{"compound": "Mg2GeO4", "space_group": "Imma", "system": "+2% uniaxial strain along [001]", "method": "HSE06", "maximum first-shell Mg–neighbour separation r_max [Å]": 2.164, "mean transverse strain ε_trans [%]": -0.492}
{"compound": "orthorhombic ordered BaMgSe0.5S1.5", "space_group": "Pmm2", "method": "r2SCAN", "maximum first-shell Mg–neighbour separation r_max [Å]": 2.596}